diamond cubic Si in Fd-3m, Zn on Si's site next to interstitial Li, charge 0, nearly C3v symmetry by r²SCAN → d(Li–Zn) at the defect (64-atom host supercell, 1 k-point) 2.372 Å, net integrated spin magnetization 1 μB